DFT results

1. La$_{2}$Zn$_{2}$In (P4/mbm): PET-OMAD-S (machine-learned potential) min. optical phonon freq. at Γ (imag. as negative) 50.25 1/cm
2. PrNiGe$_{2}$ (Cmcm), (001) facet, 4.2 Å slab: DFT (PBEsol) average nearest-neighbor distance ⟨d$_{NN}$⟩ 2.516 Å, height difference between the highest and lowest nuclei in the film 2.327 Å, shortest interatomic distance 2.330 Å
3. Mg$_{3}$Hf$_{2}$TiPd$_{6}$ (Cmmm): hybrid DFT (HSE06) calculated E$_{g}$ 0.0 eV
4. Cd$_{3}$Zn$_{3}$SSe$_{5}$ (P3m1), neutral Cd vacancy (V$_\text{Cd}$) (site 3 of 3), 36-site supercell, all Δμ = 0 relative to the elemental phases: DFT (r2SCAN) formation enthalpy 3.4 eV
5. Y$_{12}$SiGeTe$_{6}$Se$_{4}$ (C2/m): DFT (r2SCAN) Si–neighbour distance averaged over the 6 closest atoms 2.783 Å, Ge–neighbour distance averaged over the 6 closest atoms 2.822 Å
6. indium monosulfide (Pnnm), substitutional Mn impurity at the In site (Mn$_\text{In}$), 1/16 substitution: r²SCAN+rVV10 (remark: doubtful: it relaxed to a cell whose proportions differ from the given one's by over 8%) total spin magnetic moment of the cell 4 Bohr magnetons, maximum local spin moment 4.085 Bohr magnetons
7. CaMg$_{8}$Cu$_{4}$ (C2/m), neutral Mg vacancy (V$_\text{Mg}$) (12-fold site), 26-site supercell, all Δμ = 0 relative to the elemental phases: DFT (r2SCAN) formation enthalpy 1.0 eV
8. Ba$_{2}$Ag$_{3}$In$_{4}$Ga (P-4m2), neutral Ba vacancy (V$_\text{Ba}$), 30-site supercell, all Δμ = 0 relative to the elemental phases: DFT (r2SCAN) formation enthalpy 3.3 eV
9. TiNi$_{2}$Si$_{6}$ (P-3m1), (10-10) facet, 9.6 Å slab: DFT (PBEsol) surface energy 1.6 J m⁻²
10. Pt$_{6}$AgIn (P4/mmm), neutral In vacancy (V$_\text{In}$), 32-site supercell, all Δμ = 0 relative to the elemental phases: DFT (LDA) (remark: doubtful: it includes the strain energy of another functional's geometry) formation enthalpy 3.4 eV
11. Sc$_{4}$Au$_{3}$Sn (R-3m), (10-10) facet, 6.9 Å slab: hybrid DFT (HSE06) (remark: doubtful: it includes the strain energy of another functional's geometry) surface energy 1.3 J m⁻²
12. Pd$_{15}$SeTe$_{16}$ (P-3m1): vdW-DF-C09 electronic density of states near the Fermi level (within about 0.4 eV) 0.536 states/eV per atom
13. La$_{6}$RuTe$_{5}$ (C2/m), (010) facet, 13.4 Å slab: DFT (PBEsol) calculated E$_{g}$ 0.0 eV
14. GaAl$_{4}$PSb$_{4}$ (Imm2): DFT (LDA) (remark: doubtful: it includes the strain energy of another functional's geometry) formation energy per atom -0.2 eV/atom
15. Y$_{4}$Mg$_{6}$Si$_{3}$Ge (P1): hybrid DFT (HSE06) (remark: doubtful: it includes the strain energy of another functional's geometry) formation energy per atom -0.5 eV/atom
16. RuRhCoAl$_{3}$ (P4mm), substitutional Zn impurity at the Al site (Zn$_\text{Al}$) (next to 4 Rh and 4 Ru), 1/12 substitution: DFT (r2SCAN) substitution energy E$_{sub}$ 1.6 eV
17. Pt3Ag7 (Pmm2), (110) surface, 6.9 Å film: hybrid DFT (HSE06) WF 4.7 eV
18. Sc$_{3}$CP (Cmcm), (110) facet, 6.6 Å slab: optPBE-vdW electronic density of states near the Fermi level (within about 0.2 eV) 1.035 states/eV per atom
19. Mg$_{3}$ZnAl$_{3}$ (P6$_{3}$/m): PET-MAD-S 1.6 (machine-learned potential) bulk elastic modulus 54 GPa
20. K7NbAs4 (Pmn21, No. 31), Rb dopant on a K site (3-fold site), 1 in every 14 substituted: hybrid DFT (HSE06) unit-cell edge length a 10.30 Å, lattice parameter b 9.168 Å, unit-cell edge length c 8.429 Å, ⟨d⟩ from the doped site to its 3 NNs 3.446 Å, volume change per atom 0.488 %
21. Lu$_{2}$TlF$_{7}$ (Cmmm): DFT (r2SCAN) (remark: doubtful) directional harmonic mean hole mass ⟨1/m$_{h}$*⟩⁻¹ 5.034 m0
22. KCdCO$_{3}$F (P-6c2), neutral O vacancy (V$_\text{O}$), 42-site supercell, all Δμ = 0 relative to the elemental phases: SevenNet-l3i5 (machine-learned potential) formation enthalpy 4.0 eV
23. Ba$_{3}$NiO$_{4}$ (R-3c), substitutional Cr impurity at the Ni site (Cr$_\text{Ni}$), 1/4 substitution: DFT (r2SCAN) calculated largest eigenvalue gap in the neighborhood of the Fermi level 0.810 eV, calculated HOMO-LUMO energy gap ΔE$_{HL}$ 0.169 eV
24. iron(II) tantalate (C2/m), (010) facet, 3.8 Å slab: DFT (r2SCAN) electron affinity (EA) 3.6 eV
25. Zr$_{2}$PdAl, (110) film, ≈11-Å-thick layer: HISS WF 3.9 eV
26. Sc$_{4}$MoAl$_{3}$ (I4/mmm): r²SCAN+SOC electronic density of states near the Fermi level (within about 0.4 eV) 0.591 states/eV per atom
27. AgCu$_{2}$GaS$_{4}$ (Pmn2$_{1}$): SevenNet-0 (machine-learned potential) formation energy per atom -0.3 eV/atom
28. Hf$_{5}$TiRh$_{4}$ (P4/mmm), (110) facet, 9.2 Å slab: hybrid DFT (HSE06) (remark: doubtful: it includes the strain energy of another functional's geometry) surface energy 1.6 J m⁻²
29. B4 magnesium sulfide, (11-20) facet, 18.1 Å slab: HSEsol electron affinity (EA) 2.8 eV
30. Hg$_{3}$Zn$_{3}$S$_{4}$Se$_{2}$ (Pmm2), neutral S-on-Se antisite defect (S$_\text{Se}$) (next to 4 Hg), 24-atom simulation cell: hybrid DFT (HSE06) calculated largest eigenvalue gap in the neighborhood of the Fermi level 1.068 eV, calculated HOMO-LUMO energy gap ΔE$_{HL}$ 1.068 eV
31. SiSn (Pnnm), (110) surface, 9.8 Å film, hydrogen-capped: DFT (PBEsol) VBM depth below vacuum 4.7 eV
32. Ca$_{4}$IrCu (C2/c), (001) facet, 5.3 Å slab: r²SCAN+D3(BJ)-ATM+SOC WF 2.5 eV